The (100) face of tetragonal LiAg<sub>3</sub>Cl<sub>4</sub> (space group I-42m, No. 121) (14.5 Å thick film) was studied in PBEsol, where its ionization potential equals 7.20 eV.

Within HSE06, a slab cut parallel to the (110) plane of magnesium difluoride (about 10 Å thick, with chlorine in place of the outermost fluorine) is found to have an ionization potential of 7.37 eV.